DFT results

InP [P42/mnm] was studied in r²SCAN+rVV10, where its In 5s orbital occupancy per atom equals 1.0, its band center ε_5s − E_VBM of occupied In states equals -5.95 eV, its In 5p orbital occupancy per atom equals 1.7, its P 3p orbital occupancy per atom equals 3.9 and its band center ε_3p − E_VBM of occupied P states equals -2.46 eV.
monoclinic Ba2SrPbSe4 [P2/m] was studied in r²SCAN+rVV10, where its Ba 5p orbital occupancy per atom equals 6.0, its band center ε_5p − E_VBM of occupied Ba states equals -12.17 eV, its Pb 6s orbital occupancy per atom equals 2.0, its band center ε_6s − E_VBM of occupied Pb states equals -6.69 eV, its Pb 6p orbital occupancy per atom equals 1.6 and its Se 4p orbital occupancy per atom equals 5.3.
Within r²SCAN+rVV10, triclinic C8H11NO7 [P-1] is found to have a N 2p orbital occupancy per atom of 4.2 and a band center ε_2p − E_VBM of occupied N states of -8.28 eV.
Within r2SCAN meta-GGA, Mg2NiIrAs2 [Ibam] is found to have an As 4p orbital occupancy per atom of 4.2 and an EF-referenced center of mass of the occupied As 4p partial DOS of -4.50 eV.
Within r2SCAN meta-GGA, monoclinic Sr2La3PaN6 [C2/m] is found to have a Pa 5f orbital occupancy per atom of 1.6, a band center ε_5f − E_VBM of occupied Pa states of -1.02 eV, a N 2p orbital occupancy per atom of 4.1 and a band center ε_2p − E_VBM of occupied N states of -1.31 eV.
orthorhombic MgTiIn [Pmmn] was studied in r2SCAN meta-GGA, where its Ti 3d orbital occupancy per atom equals 2.9, its EF-referenced center of mass of the occupied Ti 3d partial DOS equals -1.25 eV, its In 5s orbital occupancy per atom equals 1.4, its EF-referenced center of mass of the occupied In 5s partial DOS equals -6.06 eV, its In 5p orbital occupancy per atom equals 2.9 and its EF-referenced center of mass of the occupied In 5p partial DOS equals -2.89 eV.
UPu2S4 [Pbam] was studied in r2SCAN meta-GGA, where its U 6d orbital occupancy per atom equals 2.1, its U 5f orbital occupancy per atom equals 3.1, its EF-referenced center of mass of the occupied U 5f partial DOS equals -0.66 eV, its Pu 6d orbital occupancy per atom equals 1.9, its Pu 5f orbital occupancy per atom equals 5.5 and its EF-referenced center of mass of the occupied Pu 5f partial DOS equals -0.89 eV.
Y2Ir6B [Fm-3m] was studied in r2SCAN meta-GGA, where its Y 4d orbital occupancy per atom equals 2.3, its EF-referenced center of mass of the occupied Y 4d partial DOS equals -2.98 eV, its Ir 5d orbital occupancy per atom equals 7.9, its EF-referenced center of mass of the occupied Ir 5d partial DOS equals -2.82 eV, its B 2p orbital occupancy per atom equals 2.6 and its EF-referenced center of mass of the occupied B 2p partial DOS equals -5.16 eV.
Sc8GaC4 [I4/m] was studied in r2SCAN meta-GGA, where its C 2p orbital occupancy per atom equals 3.5 and its EF-referenced center of mass of the occupied C 2p partial DOS equals -2.49 eV.
Within r2SCAN meta-GGA, monoclinic AlVO4 [C2/m] is found to have an Al 3p orbital occupancy per atom of 0.6, a band center ε_3p − E_VBM of occupied Al states of -3.96 eV, a V 3d orbital occupancy per atom of 2.9, a band center ε_3d − E_VBM of occupied V states of -3.46 eV, an O 2p orbital occupancy per atom of 4.9 and a band center ε_2p − E_VBM of occupied O states of -2.52 eV.
Within r²SCAN+rVV10, monoclinic AgAsSe3F6 [C2/m] is found to have a Se 4p orbital occupancy per atom of 3.7, a band center ε_4p − E_VBM of occupied Se states of -3.18 eV, a F 2p orbital occupancy per atom of 5.5 and a band center ε_2p − E_VBM of occupied F states of -5.08 eV.
triclinic ZnCoO(PO4) [P-1] was studied in r²SCAN+U, where its Zn 3d orbital occupancy per atom equals 9.9, its band center ε_3d − E_VBM of occupied Zn states equals -4.74 eV, its Co 3d orbital occupancy per atom equals 6.8, its band center ε_3d − E_VBM of occupied Co states equals -4.68 eV, its P 3p orbital occupancy per atom equals 1.0 and its band center ε_3p − E_VBM of occupied P states equals -5.64 eV.
Within r2SCAN meta-GGA, tetragonal Mg4Rh3Zn [I4/mmm] is found to have a Rh 4d orbital occupancy per atom of 8.9, an EF-referenced center of mass of the occupied Rh 4d partial DOS of -2.00 eV, a Zn 3d orbital occupancy per atom of 10 and an EF-referenced center of mass of the occupied Zn 3d partial DOS of -7.62 eV.
Within r2SCAN meta-GGA, hexagonal Lu2TlC [P6_3/mmc] is found to have a Lu 5d orbital occupancy per atom of 1.9, a Lu 4f orbital occupancy per atom of 14, an EF-referenced center of mass of the occupied Lu 4f partial DOS of -4.03 eV, a Tl 6s orbital occupancy per atom of 1.4, an EF-referenced center of mass of the occupied Tl 6s partial DOS of -6.05 eV and a Tl 6p orbital occupancy per atom of 2.1.
Within r2SCAN meta-GGA, monoclinic Tb(SO4)F·H2O [P2_1/c] is found to have an O 2p orbital occupancy per atom of 4.9, a band center ε_2p − E_VBM of occupied O states of -2.77 eV, a F 2p orbital occupancy per atom of 5.6 and a band center ε_2p − E_VBM of occupied F states of -2.18 eV.
Within r²SCAN+rVV10, triclinic C24H32N6O2S4 [P-1] is found to have a C 2p orbital occupancy per atom of 2.8, a band center ε_2p − E_VBM of occupied C states of -5.24 eV, a H 1s orbital occupancy per atom of 0.7, a band center ε_1s − E_VBM of occupied H states of -5.89 eV, an O 2p orbital occupancy per atom of 4.7 and a band center ε_2p − E_VBM of occupied O states of -3.53 eV.
monoclinic Au2SbS2 [C2/m] was studied in r²SCAN+rVV10, where its S 3p orbital occupancy per atom equals 4.6 and its band center ε_3p − E_VBM of occupied S states equals -3.44 eV.
Within r²SCAN+U, monoclinic Ba2CdPuO6 [P2_1/c] is found to have a Ba 5p orbital occupancy per atom of 5.9, a band center ε_5p − E_VBM of occupied Ba states of -11.40 eV, a Cd 4d orbital occupancy per atom of 9.9, a band center ε_4d − E_VBM of occupied Cd states of -7.04 eV, a Pu 6d orbital occupancy per atom of 1.7 and a band center ε_6d − E_VBM of occupied Pu states of -3.53 eV.
Within r2SCAN meta-GGA, monoclinic RbCoIrS3 [P2_1/m] is found to have a Rb 4p orbital occupancy per atom of 6.0, a band center ε_4p − E_VBM of occupied Rb states of -11.64 eV, a Co 3d orbital occupancy per atom of 7.6, a band center ε_3d − E_VBM of occupied Co states of -2.71 eV, an Ir 5d orbital occupancy per atom of 7.6 and a band center ε_5d − E_VBM of occupied Ir states of -3.07 eV.
orthorhombic La6CuGa5 [Cmmm] was studied in r2SCAN meta-GGA, where its Ga 4s orbital occupancy per atom equals 1.2, its EF-referenced center of mass of the occupied Ga 4s partial DOS equals -5.84 eV, its Ga 4p orbital occupancy per atom equals 2.0 and its EF-referenced center of mass of the occupied Ga 4p partial DOS equals -1.36 eV.
Within r2SCAN meta-GGA, tetragonal La2Pd3CuSn4 [P-4m2] is found to have a Cu 3d orbital occupancy per atom of 9.7, an EF-referenced center of mass of the occupied Cu 3d partial DOS of -3.01 eV, a Sn 5s orbital occupancy per atom of 1.4, an EF-referenced center of mass of the occupied Sn 5s partial DOS of -7.65 eV, a Sn 5p orbital occupancy per atom of 2.8 and an EF-referenced center of mass of the occupied Sn 5p partial DOS of -2.82 eV.
rhombohedral SmOF was studied in r2SCAN meta-GGA, where its Sm 5d orbital occupancy per atom equals 1.1, its band center ε_5d − E_VBM of occupied Sm states equals -2.41 eV, its O 2p orbital occupancy per atom equals 4.9, its band center ε_2p − E_VBM of occupied O states equals -1.10 eV, its F 2p orbital occupancy per atom equals 5.6 and its band center ε_2p − E_VBM of occupied F states equals -3.89 eV.
hexagonal ScMgZn [P-62m] was studied in r2SCAN meta-GGA, where its Sc 3d orbital occupancy per atom equals 2.1, its EF-referenced center of mass of the occupied Sc 3d partial DOS equals -1.18 eV, its Zn 3d orbital occupancy per atom equals 10 and its EF-referenced center of mass of the occupied Zn 3d partial DOS equals -7.22 eV.
orthorhombic Ir4Au2B3 [Amm2] was studied in r2SCAN meta-GGA, where its Ir 5d orbital occupancy per atom equals 7.8, its EF-referenced center of mass of the occupied Ir 5d partial DOS equals -3.76 eV, its Au 5d orbital occupancy per atom equals 9.7, its EF-referenced center of mass of the occupied Au 5d partial DOS equals -4.25 eV, its B 2p orbital occupancy per atom equals 2.5 and its EF-referenced center of mass of the occupied B 2p partial DOS equals -5.31 eV.
Within r2SCAN meta-GGA, orthorhombic KHCO2 [Cmcm] is found to have an O 2p orbital occupancy per atom of 4.8 and a band center ε_2p − E_VBM of occupied O states of -2.48 eV.
coronene (C24H12) was studied in r²SCAN+rVV10, where its C 2p orbital occupancy per atom equals 3.1, its band center ε_2p − E_VBM of occupied C states equals -5.70 eV, its H 1s orbital occupancy per atom equals 0.7 and its band center ε_1s − E_VBM of occupied H states equals -6.24 eV.
LiSnF3 [R3m] was studied in r2SCAN meta-GGA, where its Sn 5s orbital occupancy per atom equals 1.7, its band center ε_5s − E_VBM of occupied Sn states equals -2.96 eV, its Sn 5p orbital occupancy per atom equals 0.9, its band center ε_5p − E_VBM of occupied Sn states equals -3.15 eV, its F 2p orbital occupancy per atom equals 5.7 and its band center ε_2p − E_VBM of occupied F states equals -3.60 eV.
Within r²SCAN+rVV10, rhombohedral Au2BiSb [R-3m] is found to have a Sb 5s orbital occupancy per atom of 1.8, an EF-referenced center of mass of the occupied Sb 5s partial DOS of -9.39 eV, a Sb 5p orbital occupancy per atom of 3.4 and an EF-referenced center of mass of the occupied Sb 5p partial DOS of -3.58 eV.
Within r²SCAN+rVV10, triclinic KAgSn2Cl6 [P1] is found to have a Sn 5p orbital occupancy per atom of 1.5, a Cl 3p orbital occupancy per atom of 5.5 and a band center ε_3p − E_VBM of occupied Cl states of -2.67 eV.
monoclinic Au6InGa2 [C2/c] was studied in r2SCAN meta-GGA, where its Ga 4s orbital occupancy per atom equals 1.4, its EF-referenced center of mass of the occupied Ga 4s partial DOS equals -6.56 eV, its Ga 4p orbital occupancy per atom equals 2.3 and its EF-referenced center of mass of the occupied Ga 4p partial DOS equals -4.19 eV.
Within r2SCAN meta-GGA, orthorhombic SrIn3Sn [Cmcm] is found to have an In 5s orbital occupancy per atom of 1.2, an EF-referenced center of mass of the occupied In 5s partial DOS of -5.71 eV, an In 5p orbital occupancy per atom of 2.2, an EF-referenced center of mass of the occupied In 5p partial DOS of -3.30 eV, a Sn 5s orbital occupancy per atom of 1.4 and an EF-referenced center of mass of the occupied Sn 5s partial DOS of -7.74 eV.
Within r2SCAN meta-GGA, monoclinic Sc5AsS5 [C2/m] is found to have a Sc 3d orbital occupancy per atom of 1.8, an As 4s orbital occupancy per atom of 1.5, an EF-referenced center of mass of the occupied As 4s partial DOS of -11.80 eV, an As 4p orbital occupancy per atom of 4.1, an EF-referenced center of mass of the occupied As 4p partial DOS of -3.55 eV and a S 3p orbital occupancy per atom of 4.8.